Calculated properties

r2SCAN meta-GGA gives CaNb₃Se₆ (P6₃/mcm) a states at the Fermi level of 0.41 per eV per atom.
r2SCAN meta-GGA gives Sc₂IrGe (P2₁/m) a states at the Fermi level of 0.49 per eV per atom.
r2SCAN meta-GGA gives Sr₂AgSi₃ (Fddd) a states at the Fermi level of 0.18 per eV per atom.
r2SCAN meta-GGA gives antiperovskite Ce3AlN (Pm-3m) a states at the Fermi level of 1.15 per eV per atom.
r2SCAN meta-GGA gives Sr₂PtIrN₂ (Pmmm) a states at the Fermi level of 0.28 per eV per atom.
r2SCAN meta-GGA predicts that Au₈ZnAl₂ (C2/m) has a states at the Fermi level of 0.19 per eV per atom.
r2SCAN meta-GGA predicts that Y₃CoSn₃ (C2/m) has a states at the Fermi level of 0.56 per eV per atom.
r2SCAN meta-GGA gives TaMnP (P6̄2m) a states at the Fermi level of 0.42 per eV per atom.
r2SCAN meta-GGA gives Ca₂Ir₃PtSi₄ (P4̄m2) a states at the Fermi level of 0.56 per eV per atom.
r2SCAN meta-GGA predicts that MoMn2 (P63/mmc) has a states at the Fermi level of 0.75 per eV per atom.
r2SCAN meta-GGA gives MgAg₂In (P6₃/mmc) a states at the Fermi level of 0.27 per eV per atom.
r2SCAN meta-GGA gives PaFeSi₂ (Pnma) a states at the Fermi level of 0.69 per eV per atom.